First-principles data

Within PBEsol+DMFT, HfTiTaPd [P4mm] is found to have a largest paramagnetic-state d-shell local moment at long times of 0.142 μB, a largest instantaneous d-electron local moment of 1.635 μB and a quasiparticle mass enhancement 1/Z of 1.075. Within DFT-r2SCAN, potassium hexafluorotantalate [Fm$\bar{3}$m] is found to have a total-energy difference E − E_R$\bar{3}$ of 0.00 meV atom⁻¹. ZrSe2 [R-3m] was studied in rVV10 (remark: without LO-TO splitting), where its maximum zone-center phonon frequency (no LO-TO splitting) equals 232 cm-1. Zn2Ge2P3As [C2] was studied in PET-OMAD-S (machine-learned potential), where its bulk modulus K equals 77 GPa.